Calculated properties

WCo7 (P-6m2) by r²SCAN -> n(W 5d) per atom summed over filled states 5.1, centroid of the occupied W 5d PDOS (E_F = 0) -3.75 eV, n(Co 3d) per atom summed over filled states 7.8, centroid of the occupied Co 3d PDOS (E_F = 0) -2.48 eV
Sc2Pt4Ga3 (C2/m) by r²SCAN -> average atomic basin volume of scandium from Bader analysis 10.1 Å3, average atomic basin volume of platinum from Bader analysis 22.5 Å3, average atomic basin volume of gallium from Bader analysis 14.1 Å3
Ba6Co2ON6 (R-3) by r²SCAN -> ρ_calc 5.54 g/cc
KSr2LaSe4 (P2/m) by HSE -> theoretical energy band gap 2.2 eV
Ag2Au4Zn9 (P-3m1) by r²SCAN -> imaginary dielectric function ε_2 (interband only) at 3 eV 11, imaginary dielectric function ε_2 (interband only) at 5 eV 3.0
Sr2Pd6InSb (C2/m) by r²SCAN -> unscreened Drude plasma frequency ħω_p 3.02 eV, lowest bare plasma energy over all polarisations 2.53 eV, lowest-energy plasmon 8.92 eV, solar energy absorption of an opaque layer 45 %, T_lum (film thickness 10 nm) 27 %, width of the hyperbolic frequency range 0.00 eV
K2Ag4S3 (C2/m) by r2SCAN shifted to the HSE06 gap -> theoretical optical absorption onset relative to E_g 0.03 eV, E_onset (direct absorption, α = 10/μm) 2.16 eV, α at 589 nm (direct transitions only) 9.2 per μm, ideal solar cell efficiency for a 0.5 μm thick absorber with direct absorption only 26.1 %
Ba3Pt4In2 (C2/m) by r²SCAN -> principal EFG component V_zz at the In site -7.41 ×10²¹ V/m², electric field gradient asymmetry η at the indium nucleus 0.90, modulus of the indium nuclear quadrupole coupling e²Qq/h 138 MHz, In NQR frequency ν_NQR (highest line) 21.4 MHz